r2SCAN+U gives RaNiOsO6 (No. 149) an electron effective mass of 1.20 m₀. DFT-r2SCAN gives CuScSe2 (No. 62) an electron effective mass of 0.94 m₀. r2SCAN+U gives Ba3FeSbO7 (I4mm) an electron effective mass of 0.75 m₀. DFT-r2SCAN gives Tb3ONSe2 (No. 12) an electron effective mass of 0.98 m₀. DFT-r2SCAN gives Ho3InS6 (Pnnm) an electron effective mass of 0.55 m₀. r2SCAN+U predicts that TlUGeO5 (No. 15) has an electron effective mass of 3.40 m₀. DFT-r2SCAN predicts that LiYBe2H8 (No. 164) has an electron effective mass of 0.71 m₀. r2SCAN+rVV10 predicts that TiSnTe6 (No. 12) has an electron effective mass of 0.32 m₀. r2SCAN+rVV10 gives β-lithium aluminum hydride an electron effective mass of 0.55 m₀. r2SCAN+rVV10 predicts that Ag2TiTe3 (No. 12) has an electron effective mass of 1.30 m₀. r2SCAN+rVV10 gives FrLa2AgS4 (No. 63) an electron effective mass of 0.91 m₀. DFT-r2SCAN gives Ga3O3N (No. 174) an electron effective mass of 0.27 m₀. DFT-r2SCAN predicts that NaLiZnF4 (No. 63) has an electron effective mass of 0.64 m₀. DFT-r2SCAN gives NaTcO(PO4) (C2/c) an electron effective mass of 9.10 m₀. r2SCAN+rVV10 gives Fr6PoO6 (No. 148) an electron effective mass of 0.36 m₀. DFT-r2SCAN gives CsBiPdF6 (No. 8) an electron effective mass of 1.30 m₀. r2SCAN+rVV10 predicts that NaTlIBr (R3m) has an electron effective mass of 0.69 m₀. DFT-r2SCAN predicts that Ca4RuO6 (R-3c) has an electron effective mass of 5.70 m₀. r2SCAN+rVV10 gives C7H8O (No. 4) an electron effective mass of 1.90 m₀. DFT-r2SCAN gives Li2AgNpO6 (No. 12) (remark: Its Ag is formally divalent, but has no moment here. Opposed spins weren't tried, and may lie lower and have a far wider gap, so this state and its values may be false) an electron effective mass of 1.20 m₀. r2SCAN+rVV10 gives RbTl2ZnCl5 (No. 140) an electron effective mass of 0.66 m₀. r2SCAN+rVV10 predicts that C6H6BrCuNO4 (No. 14) has an electron effective mass of 35.00 m₀. DFT-r2SCAN predicts that HgPbP14 (No. 62) has an electron effective mass of 1.10 m₀. DFT-r2SCAN gives Li2YPuS4 (No. 10) an electron effective mass of 13.00 m₀.